DFT results

[r2SCAN meta-GGA] Sc2Zr4Al3N3 (space group No. 15): resistivity–mean free path product along the worst axis = 48.1 ×10⁻¹⁶ Ω m²
[r2SCAN+rVV10] 6R-TaS2: resistivity–mean free path product along the worst axis = 708 ×10⁻¹⁶ Ω m², spin polarisation of the current = 7 %
[r2SCAN meta-GGA] Sr2Au15Sn2 (space group No. 166): resistivity–mean free path product along the worst axis = 24.5 ×10⁻¹⁶ Ω m²
[r2SCAN meta-GGA] Sc2NiPt2Cu (space group No. 72): resistivity–mean free path product along the worst axis = 22.6 ×10⁻¹⁶ Ω m²
[r2SCAN meta-GGA] Pd7Cu4In (space group No. 2): resistivity–mean free path product along the worst axis = 18.7 ×10⁻¹⁶ Ω m²
[r2SCAN meta-GGA] K3AgCd2F9 (space group P-3m1): resistivity–mean free path product along the worst axis = 428 ×10⁻¹⁶ Ω m², spin polarisation of the current = -100 %
[r2SCAN meta-GGA] CrGe (space group No. 38): resistivity–mean free path product along the worst axis = 59.9 ×10⁻¹⁶ Ω m²
[r2SCAN meta-GGA] EuNiIO6 (space group No. 149): resistivity–mean free path product along the worst axis = 243 ×10⁻¹⁶ Ω m², spin polarisation of the current = 100 %
[r2SCAN meta-GGA] Ba8AgIn2 (space group No. 12): resistivity–mean free path product along the worst axis = 135 ×10⁻¹⁶ Ω m²
[r2SCAN meta-GGA] ScPd4Au3 (space group No. 139): resistivity–mean free path product along the worst axis = 25.3 ×10⁻¹⁶ Ω m²
[r2SCAN meta-GGA] Sc2MgPt4Ga (space group No. 123): resistivity–mean free path product along the worst axis = 69.3 ×10⁻¹⁶ Ω m²
[r2SCAN meta-GGA] Sr2IrZn3Ga4 (space group No. 115): resistivity–mean free path product along the worst axis = 40.9 ×10⁻¹⁶ Ω m²